Computed values

Compound	Symmetry	Functional	Computed band gap Eg [eV]
C₁₈H₁₆N₂O₄	P1̄	DFT-HSE06	3.4